First-principles data

Crystal  Case  Method  Remark  Zn 1s BE shift (initial state only) vs. mean Zn BE of the defect-free film [eV]  Zn 1s BE shift (initial state only, same atom, defective minus pristine) [eV]
amorphous In-Zn oxide (In:Zn = 1:2)  Zn atom (bonded to 4 O; 3.92 Å from the defect) at interstitial H (charge +1; as a hydroxyl; nearest metals Zn at 2.4 Å, Zn at 2.5 Å, Zn at 2.6 Å, In at 2.7 Å and Zn at 3.0 Å)  r2SCAN meta-GGA  not checked against measurements; a learned potential made the glass; without the cell's charged background, about 0.2 eV higher per unit of positive charge; with the core hole its sign may differ  0.16  0.08
amorphous indium gallium zinc oxide with an atomic ratio of In:Ga:Zn = 2:1:3  Zn atom (bonded to 4 O and 1 H; to 4 O without the defect; 1.89 Å from the defect) at an O vacancy holding one H (charge +1; as H on metal; the missing O was bonded to 1 Ga and 2 Zn; nearest metals Ga at 1.8 Å, Zn at 1.9 Å, Zn at 2.1 Å, Zn at 2.9 Å and Ga at 3.3 Å)  r2SCAN meta-GGA  not checked against measurements; a learned potential made the glass; without the cell's charged background, about 0.2 eV higher per unit of positive charge; with the core hole its sign may differ  0.11  0.48